Simulation summary

| compound | symmetry | system | functional | remark | result |
|---|---|---|---|---|---|
| Cs$_{2}$AgCl$_{3}$ | Pnma | (0 1 2) surface, against: InP | band alignment (HSE06, as a correction to r2SCAN+rVV10) | about 0.5 eV more on a face of like energy | VBO for holes coming from InP (HSE06, most stable face) 0.79 eV; HSE06 limiting barrier height for carriers from InP 0.79 eV |
| LiSbO$_{3}$ | R3c | (11-20) surface, against: InP | band alignment (HSE06, as a correction to r2SCAN+rVV10) | about 1.4 eV less on a face of like energy | VBO for holes coming from InP (HSE06, most stable face) 3.88 eV |
| Ga(OH)$_{2}$F | P-1 | (1 1 -1) surface, against: InP | band alignment (HSE06, as a correction to r2SCAN+rVV10) | about 0.5 eV less on a face of like energy | VBO for holes coming from InP (HSE06, most stable face) 4.56 eV |